Simulation summary

According to r2SCAN, NbIrP (Pnma) has a dNN(Ir–P) of 2.33 angstrom and a dNN(Nb–P) of 2.49 angstrom. At the r2SCAN level, NaAg2InF8 (I422) shows a dNN(Ag–F) of 2.10 angstrom, a dNN(In–F) of 2.20 angstrom and a dNN(Na–F) of 2.39 angstrom. According to r2SCAN, CaAu4Sn5 (Immm) has a dNN(Au–Sn) of 2.69 angstrom and a dNN(Ca–Au) of 3.14 angstrom. According to r²SCAN+U+rVV10, RbMgCrCl6 (P312) has a dNN(Cr–Cl) of 2.36 angstrom, a dNN(Mg–Cl) of 2.49 angstrom and a dNN(Rb–Cl) of 3.23 angstrom.